formula  case  functional  remark  BE(C 1s) relative to E_vac of the surface prior to adsorption (single-line experimental calibration) [eV]
fluorine-terminated (101) surface of α-cristobalite SiO2 with 4.9 F atoms/nm²  C atom (bonded to 3 H and N; one of 2 alike) of intact adsorbed HNMe2, surface coverage 0.61 nm⁻²  HSE06 ΔSCF on r2SCAN+rVV10 geometries  its lab check passed, but had no case like this  292.38